- a bilayer of α-In2Se3-type Ga2Se3 (fourfold side down) on α-In2Se3-type Ga2Se3 (fourfold side up) midway between AcBbA BaAcB and AcBbA CbBaC stacking, sites lettered from the bottom, anions in capitals: rev-vdW-DF2 (remark: not checked against measurements; sensitive to the choice of valence shells) energy relative to AcBbA BaAcB stacking 12.48 meV per unit cell, interlayer distance between facing atomic planes 3.338 Å